Simulation summary

Calculations on cyclo[CH2CH2CH2CHCHCH]* → chd* + H* on Ir(211) (chd: 1,3-cyclohexadiene) with optB88-vdW//rev-vdW-DF2 (remark: not checked against measurements) yield a ΔEr (each adsorbed species calculated separately) of -0.50 eV.

With optB88-vdW//r2SCAN+rVV10, we obtain for the reaction O-H* + Mo(NtBu)2(NMe2)2 → O-Mo(NtBu)(NHtBu)(NMe2)2* (Mo(NtBu)2(NMe2)2 = bis(tert-butylimido)bis(dimethylamido)molybdenum) on amorphous Al2O3 with 7.2 OH per 100 Å² of surface (2.22 nm² cell) (remark: not checked against measurements; one patch of a glass that a learned potential made; the product is barely a minimum; the slab has a lower form) a reaction energy to the adsorbed products, relative to the separated reactants of -1.76 eV.